Computed values

m-phase ZrO2 (P21/c) containing lanthanum at 6.25% and molybdenum at 3.12% of all cations, fully relaxed, single Zr29La2MoO64 SQS by r2SCAN+rVV10 -> mean bond length of Mo 1.934 Å